Computed values

a-HfO2 substrate with 6.7 OH per nm² after the Ru(PhEt)(Et-chd) precursor has reacted with a surface O-H group to give bound O-Ru(PhEt)(Et-chd·H), reaction Ru(PhEt)(Et-chd·H)* + H2 → RuH(PhEt)* + Et-chd·H2, at a gas pressure of 10 Pa, in a 1.19 nm² simulation cell / transition-state theory on ωB97M-V//r²SCAN+rVV10 (remark: not checked against measurements; a lower path may exist; one patch of a glass that a learned potential made; the precursor's own reaction is doubtful; the saddle may be that of another motion) / log10 of the net rate per site in s⁻¹, ignoring competing reactions (150 °C) -11.2 / log10 of the net rate per site in s⁻¹, ignoring competing reactions (250 °C) -8.4 / log10 of the net rate per site in s⁻¹, ignoring competing reactions (350 °C) -6.4 / log10 of the net rate per site in s⁻¹, ignoring competing reactions (450 °C) -5.0
amorphous SiO2 film surface with an areal OH density of 4.1/nm², reaction O-[C3H9Si]* + SiH2I2 → O-SiH2I* + [C3H9Si]I at a full inhibitor layer of (dimethylamino)trimethylsilane (bound by SiMe3(NMe2) + H* → SiC3H9* + C2H7N; 2.8 per nm²), less one molecule per cell,, at a gas pressure of 10 Pa, in a 1.45 nm² simulation cell / transition-state theory on HSE06-D3(BJ)//r²SCAN+rVV10 (remark: not checked against measurements; one patch of a glass that a learned potential made; the slab has a lower form; with estimated vibrations) / log10 of the net rate per site in s⁻¹, ignoring competing reactions (250 °C) -18.2 / log10 of the net rate per site in s⁻¹, ignoring competing reactions (400 °C) -14.4 / log10 of the net rate per site in s⁻¹, ignoring competing reactions (550 °C) -11.9
Si0.5Ge0.5(100) with OH on each dimer's Si and H on its Ge, on alternate sides of the row, reaction Mo(CO)6 → Mo(CO)5* + CO, at a gas pressure of 10 Pa, in a 1.22 nm² simulation cell / transition-state theory on optB88-vdW//r²SCAN+rVV10 (remark: r2SCAN+rVV10 missed its lab check on sticking probabilities; one random arrangement of the alloy) / log10 of the net rate per site in s⁻¹, ignoring competing reactions (150 °C) -7.6 / log10 of the net rate per site in s⁻¹, ignoring competing reactions (250 °C) -6.2 / log10 of the net rate per site in s⁻¹, ignoring competing reactions (350 °C) -5.3 / log10 of the net rate per site in s⁻¹, ignoring competing reactions (450 °C) -4.5
OH-terminated a-WO3 (4.1 OH/nm²) as a model for tungsten native oxide, reaction O-H* + Si(nPr)(OMe)3 → O-Si(nPr)(OMe)2* + MeOH (Si(nPr)(OMe)3 = trimethoxy(propyl)silane), at a gas pressure of 10 Pa, in a 1.46 nm² simulation cell / transition-state theory on ωB97M-V//r²SCAN+rVV10 (remark: r2SCAN+rVV10 missed its lab check on sticking probabilities; a higher saddle may lie on the way; an approximate top, which may be no true saddle; one patch of a glass that a learned potential made; with estimated vibrations) / log10 of the net rate per site in s⁻¹, ignoring competing reactions (150 °C) 1.1 / log10 of the net rate per site in s⁻¹, ignoring competing reactions (250 °C) 0.0 / log10 of the net rate per site in s⁻¹, ignoring competing reactions (350 °C) -0.7 / log10 of the net rate per site in s⁻¹, ignoring competing reactions (450 °C) -1.2
clean (110) surface of tungsten, reaction [C4H9S]* + Hf(NEtMe)4 → NEtMe* + [C4H9S]Hf(NEtMe)3 (Hf(NEtMe)4 = tetrakis(ethylmethylamido)hafnium) at a full inhibitor layer of butanethiol (bound by BuSH → C4H9S* + ½ H2; 6.1 per nm²), less one molecule per cell,, at a gas pressure of 10 Pa, in a 1.48 nm² simulation cell / transition-state theory on rev-vdW-DF2//r²SCAN+rVV10 (remark: not checked against measurements; from a constrained structure, not a true saddle; the final products' energy is unknown; the reference layer relaxed to a lower form; with estimated vibrations) / log10 of the net rate per site in s⁻¹, ignoring competing reactions (150 °C) -96.8 / log10 of the net rate per site in s⁻¹, ignoring competing reactions (250 °C) -79.7 / log10 of the net rate per site in s⁻¹, ignoring competing reactions (350 °C) -68.0
clean TiN(100), reaction RuCpEt(CO)2 → Ru(C5H5)Et(CO)* + CO* (RuCpEt(CO)2 = dicarbonyl(cyclopentadienyl)(ethyl)ruthenium) at a full inhibitor layer of butanethiol (bound by BuSH → C4H9S* + ½ H2; 5.6 per nm²), less one molecule per cell,, at a gas pressure of 10 Pa, in a 1.78 nm² simulation cell / transition-state theory on r²SCAN+rVV10 (remark: not checked against measurements; a higher saddle may lie on the way; a spectator ligand has slipped on or left its metal; an unconfirmed saddle; its electronic state is in doubt; the inhibitors move aside, over an unknown barrier; the product can fall back, so it assumes a further step that takes 1 s; the reference layer relaxed to a lower form; with estimated vibrations) / log10 of the net rate per site in s⁻¹, ignoring competing reactions (150 °C) -37.3 / log10 of the net rate per site in s⁻¹, ignoring competing reactions (250 °C) -33.3 / log10 of the net rate per site in s⁻¹, ignoring competing reactions (350 °C) -30.5
AlN(0001), with NH2 on three in four of the top Al atoms and NH3 on the rest, carrying the product of N-H* + Ru(EtCp)(NC4H4) → N-Ru(EtCp)* + pyrrole, reaction Ru(EtCp)* + H2 → RuH(EtCp)* + H* (with that H on an atom that held the fragment), at a gas pressure of 10 Pa, in a 1.00 nm² simulation cell / transition-state theory on rev-vdW-DF2//r²SCAN+rVV10 (remark: not checked against measurements; the polar slab has an unscreened field; the precursor's own reaction is doubtful; the product can fall back, so it assumes a further step that takes 1 s) / log10 of the net rate per site in s⁻¹, ignoring competing reactions (150 °C) -12.6 / log10 of the net rate per site in s⁻¹, ignoring competing reactions (250 °C) -12.3 / log10 of the net rate per site in s⁻¹, ignoring competing reactions (350 °C) -12.1 / log10 of the net rate per site in s⁻¹, ignoring competing reactions (450 °C) -12.0
amorphous MoO3 with 4.1 OH per nm² (a model of molybdenum's native oxide), carrying the product of Ru(chd)(CO)3 → Ru(chd)(CO)2* + CO, reaction Ru(chd)(CO)2* + H2 → RuH(CO)2(chd·H)*, at a gas pressure of 10 Pa, in a 1.46 nm² simulation cell / transition-state theory on optB88-vdW//r²SCAN+rVV10 (remark: not checked against measurements; its electronic state is in doubt; one patch of a glass that a learned potential made; the precursor's own reaction is doubtful; the product can fall back, so it assumes a further step that takes 1 s; with estimated vibrations) / log10 of the net rate per site in s⁻¹, ignoring competing reactions (150 °C) -8.1 / log10 of the net rate per site in s⁻¹, ignoring competing reactions (250 °C) -8.5 / log10 of the net rate per site in s⁻¹, ignoring competing reactions (350 °C) -8.9 / log10 of the net rate per site in s⁻¹, ignoring competing reactions (450 °C) -9.1
clean, unfunctionalized surface of amorphous Al2O3, reaction [C6H6N]* + Ru(tmm)(CO)3 → [C6H6N]Ru(tmm)(CO)2* + CO (Ru(tmm)(CO)3 = tricarbonyl(trimethylenemethane)ruthenium) at a full inhibitor layer of aniline (bound by aniline → C6H6N* + H*; 2.7 per nm²), at a gas pressure of 10 Pa, in a 1.11 nm² simulation cell / transition-state theory on optB88-vdW//r²SCAN+rVV10 (remark: not checked against measurements; an unconfirmed saddle; one patch of a glass that a learned potential made; with estimated vibrations) / log10 of the net rate per site in s⁻¹, ignoring competing reactions (150 °C) -11.6 / log10 of the net rate per site in s⁻¹, ignoring competing reactions (250 °C) -9.1 / log10 of the net rate per site in s⁻¹, ignoring competing reactions (350 °C) -7.5
β-Si3N4(0001) with 6.0 OH and 6.0 NH per nm², carrying the product of Ru(chd)(CO)3 → Ru(chd)(CO)2* + CO, reaction Ru(chd)(CO)2* + H2 → RuH(CO)2(chd·H)* (and then RuC8H10O2 leaves to the gas), at a gas pressure of 10 Pa, in a 1.50 nm² simulation cell / transition-state theory on optB88-vdW//r²SCAN+rVV10 (remark: not checked against measurements; a higher saddle may lie on the way; a lower path may exist; an unconfirmed saddle; an upper limit; the adsorbed and transition states count from slightly different forms of the surface; the reference surface relaxed to a lower form; the saddle may be that of another motion; the slab has a lower form; with estimated vibrations) / log10 of the net rate per site in s⁻¹, ignoring competing reactions (150 °C) -8.5 / log10 of the net rate per site in s⁻¹, ignoring competing reactions (250 °C) -6.3 / log10 of the net rate per site in s⁻¹, ignoring competing reactions (350 °C) -4.8 / log10 of the net rate per site in s⁻¹, ignoring competing reactions (450 °C) -3.7
clean (111) surface of copper, reaction Ru(dmpd)2 → Ru(dmpd)* + dmpd* (Ru(dmpd)2 = bis(2,4-dimethylpentadienyl)ruthenium) at a full inhibitor layer of aniline (bound by aniline → C6H6N* + ½ H2; 5.4 per nm²), less one molecule per cell,, at a gas pressure of 10 Pa, in a 1.48 nm² simulation cell / transition-state theory on rev-vdW-DF2//r²SCAN+rVV10 (remark: not checked against measurements; a surface atom is drawn up, over an unknown barrier; from a constrained structure, not a true saddle; the final products' energy is unknown; the inhibitors move aside, over an unknown barrier; with estimated vibrations) / log10 of the net rate per site in s⁻¹, ignoring competing reactions (150 °C) -35.1 / log10 of the net rate per site in s⁻¹, ignoring competing reactions (250 °C) -28.5 / log10 of the net rate per site in s⁻¹, ignoring competing reactions (350 °C) -24.1
(2×1)-O/Mo(110) with 1/2 ML of O at 3-fold sites, reaction Hf(NMe2)4 → HfC6H18N3* + C2H6N* (Hf(NMe2)4 = tetrakis(dimethylamido)hafnium) at a full inhibitor layer of aniline (bound by aniline → C6H6N* + ½ H2; 3.9 per nm²), less one molecule per cell,, at a gas pressure of 10 Pa, in a 1.82 nm² simulation cell / transition-state theory on r²SCAN+rVV10 (remark: not checked against measurements; from a constrained structure, not a true saddle; the inhibitors move aside, over an unknown barrier; the product can fall back, so it assumes a further step that takes 1 s; the top may be a constrained point on the way into the layer; with estimated vibrations) / log10 of the net rate per site in s⁻¹, ignoring competing reactions (150 °C) -19.3 / log10 of the net rate per site in s⁻¹, ignoring competing reactions (250 °C) -19.6 / log10 of the net rate per site in s⁻¹, ignoring competing reactions (350 °C) -19.7
H/Si(110) (1 H on each first-layer Si), reaction Si-H* + MoCl5 → Si-MoCl4* + HCl, at a gas pressure of 10 Pa, in a 1.25 nm² simulation cell / transition-state theory on r²SCAN+rVV10 (remark: this method missed its lab check on sticking probabilities; a spin crossing wasn't calculated) / log10 of the net rate per site in s⁻¹, ignoring competing reactions (150 °C) -6.0 / log10 of the net rate per site in s⁻¹, ignoring competing reactions (250 °C) -4.3 / log10 of the net rate per site in s⁻¹, ignoring competing reactions (350 °C) -3.2 / log10 of the net rate per site in s⁻¹, ignoring competing reactions (450 °C) -2.4
clean (10-10) surface of ruthenium, reaction HfCl4 → HfCl3* + Cl* at a full inhibitor layer of aniline (bound by aniline → C6H6N* + ½ H2; 3.3 per nm²), less one molecule per cell,, at a gas pressure of 10 Pa, in a 0.92 nm² simulation cell / transition-state theory on r²SCAN+rVV10 (remark: not checked against measurements; r2SCAN+rVV10's magnetism here may be an artefact; the product can fall back, so it assumes a further step that takes 1 s; with estimated vibrations) / log10 of the net rate per site in s⁻¹, ignoring competing reactions (150 °C) 4.1 / log10 of the net rate per site in s⁻¹, ignoring competing reactions (250 °C) 4.0 / log10 of the net rate per site in s⁻¹, ignoring competing reactions (350 °C) 3.4
amorphous Ta2O5 at a coverage of 4.7 OH/nm² after conversion of one O-H* site to O-Mo(NᵗBu)₂(NMe₂)* by Mo(NᵗBu)₂(NMe₂)₂ with release of HNMe₂, reaction Mo(NtBu)2(NMe2)* + H2 → MoH(NtBu)(NHtBu)(NMe2)*, at a gas pressure of 10 Pa, in a 1.27 nm² simulation cell / transition-state theory on optB88-vdW//r²SCAN+rVV10 (remark: not checked against measurements; one patch of a glass that a learned potential made; the product can fall back, so it assumes a further step that takes 1 s; the reference surface relaxed to a lower form; the slab has a lower form; with estimated vibrations) / log10 of the net rate per site in s⁻¹, ignoring competing reactions (150 °C) -15.2 / log10 of the net rate per site in s⁻¹, ignoring competing reactions (250 °C) -12.2 / log10 of the net rate per site in s⁻¹, ignoring competing reactions (350 °C) -11.9 / log10 of the net rate per site in s⁻¹, ignoring competing reactions (450 °C) -11.9
hydroxylated hexagonal La2O3(0001), with 10.0 OH per nm², reaction O-H* + RuO4 → O-RuO3(OH)*, 1.20 nm² cell, gas at 10 Pa / transition-state theory on optB88-vdW//r²SCAN+rVV10 (remark: r2SCAN+rVV10 missed its lab check on sticking probabilities; an electron probably moves on adsorption; its electronic state is in doubt; the product can fall back, so it assumes a further step that takes 1 s; the slab has a lower form; the surface has many forms, and lower ones may exist; with estimated vibrations) / log10 of the net rate per site in s⁻¹, ignoring competing reactions (150 °C) -7.0 / log10 of the net rate per site in s⁻¹, ignoring competing reactions (250 °C) -8.2 / log10 of the net rate per site in s⁻¹, ignoring competing reactions (350 °C) -9.1 / log10 of the net rate per site in s⁻¹, ignoring competing reactions (450 °C) -9.7
bare cubic TaN(100), distorted, reaction BuSH → SBu* + H* (by S-H scission, with the H going to the surface's N; BuSH = butanethiol), 1.54 nm² cell, gas at 10 Pa / transition-state theory on optB88-vdW//r²SCAN+rVV10 (remark: r2SCAN+rVV10 missed its lab check on sticking probabilities; a structure isn't fully relaxed; its electronic state is in doubt; the ideal slab's distortion is peculiar to this cell; the product can fall back, so it assumes a further step that takes 1 s; with estimated vibrations) / log10 of the net rate per site in s⁻¹, ignoring competing reactions (150 °C) -0.5 / log10 of the net rate per site in s⁻¹, ignoring competing reactions (250 °C) -2.1 / log10 of the net rate per site in s⁻¹, ignoring competing reactions (350 °C) -4.0 / log10 of the net rate per site in s⁻¹, ignoring competing reactions (450 °C) -5.4
Ge(100)-(2×1), with one H on each dimer atom, reaction MoO2Cl2 → MoO2Cl* + Cl*, 1.28 nm² cell, gas at 10 Pa / transition-state theory on optB88-vdW//r²SCAN+rVV10 (remark: r2SCAN+rVV10 missed its lab check on sticking probabilities; a lower path may exist; the product can fall back, so it assumes a further step that takes 1 s; with estimated vibrations) / log10 of the net rate per site in s⁻¹, ignoring competing reactions (150 °C) -13.7 / log10 of the net rate per site in s⁻¹, ignoring competing reactions (250 °C) -13.5 / log10 of the net rate per site in s⁻¹, ignoring competing reactions (350 °C) -13.5 / log10 of the net rate per site in s⁻¹, ignoring competing reactions (450 °C) -13.4
clean (0001) surface of cobalt, reaction Ru(tmm)(CO)3 → Ru(tmm)(CO)2* + CO* (Ru(tmm)(CO)3 = tricarbonyl(trimethylenemethane)ruthenium) at a full inhibitor layer of 3-hexyne (bound by hexyne → C6H9* + ½ H2; 3.4 per nm²), at a gas pressure of 10 Pa, in a 1.47 nm² simulation cell / transition-state theory on r²SCAN+rVV10 (remark: not checked against measurements; from a constrained structure, not a true saddle; the top is only an upper limit; the top may be a constrained point on the way into the layer; with estimated vibrations) / log10 of the net rate per site in s⁻¹, ignoring competing reactions (150 °C) -24.0 / log10 of the net rate per site in s⁻¹, ignoring competing reactions (250 °C) -19.7 / log10 of the net rate per site in s⁻¹, ignoring competing reactions (350 °C) -16.7
disordered RuO2/Ru(0001) with 3.8 OH nm⁻², a stand-in for ruthenium's native oxide, reaction O-H* + Hf(NMe2)4 → O-Hf(NMe2)3* + HNMe2 (Hf(NMe2)4 = tetrakis(dimethylamido)hafnium) at a full inhibitor layer of butanethiol (bound by BuSH + OH* → C4H9S* + H2O; 3.8 per nm²), less one molecule per cell,, at a gas pressure of 10 Pa, in a 1.57 nm² simulation cell / transition-state theory on rev-vdW-DF2//r²SCAN+rVV10 (remark: not checked against measurements; an unconfirmed saddle; its electronic state is in doubt; one patch of a glass that a learned potential made; the reference layer relaxed to a lower form; the separated products may be too high; with estimated vibrations) / log10 of the net rate per site in s⁻¹, ignoring competing reactions (150 °C) -9.8 / log10 of the net rate per site in s⁻¹, ignoring competing reactions (250 °C) -8.9 / log10 of the net rate per site in s⁻¹, ignoring competing reactions (350 °C) -8.3
wurtzite CoO(0001) with 5.7 bridging OH per nm² (a model of cobalt's native oxide), carrying the product of O-H* + Mo(NtBu)2(NMe2)2 → O-Mo(NtBu)2(NMe2)* + HNMe2, reaction Mo(NtBu)2(NMe2)* + H2 → MoH(NtBu)(NHtBu)(NMe2)*, at a gas pressure of 10 Pa, in a 1.40 nm² simulation cell / transition-state theory on rev-vdW-DF2//r²SCAN+rVV10 (remark: not checked against measurements; the product can fall back, so it assumes a further step that takes 1 s; the reference surface relaxed to a lower form; this method nearly closes the oxide's gap) / log10 of the net rate per site in s⁻¹, ignoring competing reactions (150 °C) -11.0 / log10 of the net rate per site in s⁻¹, ignoring competing reactions (250 °C) -10.9 / log10 of the net rate per site in s⁻¹, ignoring competing reactions (350 °C) -10.9 / log10 of the net rate per site in s⁻¹, ignoring competing reactions (450 °C) -10.9
Cu2O(100) with 5.6 bridging OH per nm² (a model of copper's native oxide), carrying the product of O-H* + CoCp2 → O-Co(C5H5)* + CpH, reaction Co(C5H5)* + H2 → CoH* + CpH, at a gas pressure of 10 Pa, in a 1.43 nm² simulation cell / transition-state theory on optB88-vdW//r²SCAN+rVV10 (remark: not checked against measurements; a bond of the adsorbed molecule is much longer than in the gas; a spin crossing wasn't calculated; its electronic state is in doubt; the precursor's own reaction is doubtful) / log10 of the net rate per site in s⁻¹, ignoring competing reactions (150 °C) -10.5 / log10 of the net rate per site in s⁻¹, ignoring competing reactions (250 °C) -9.6 / log10 of the net rate per site in s⁻¹, ignoring competing reactions (350 °C) -7.0 / log10 of the net rate per site in s⁻¹, ignoring competing reactions (450 °C) -5.2
hydroxylated monoclinic ZrO2(-111), with 4.5 bridging OH per nm², carrying the product of O-H* + Ru(EtCp)(dmpd) → O-Ru(EtCp)* + Hdmpd, reaction Ru(EtCp)* + H2 → RuH(EtCp)* + H* (with that H on an atom that held the fragment), at a gas pressure of 10 Pa, in a 1.33 nm² simulation cell / transition-state theory on r²SCAN+rVV10 (remark: not checked against measurements; a barrierless path may exist; includes a rearrangement of the surface; the adsorbed and transition states count from slightly different forms of the surface; the product can fall back, so it assumes a further step that takes 1 s; the reference surface relaxed to a lower form; the surface rearranged as it relaxed; with estimated vibrations) / log10 of the net rate per site in s⁻¹, ignoring competing reactions (150 °C) -2.8 / log10 of the net rate per site in s⁻¹, ignoring competing reactions (250 °C) -4.2 / log10 of the net rate per site in s⁻¹, ignoring competing reactions (350 °C) -5.2 / log10 of the net rate per site in s⁻¹, ignoring competing reactions (450 °C) -5.9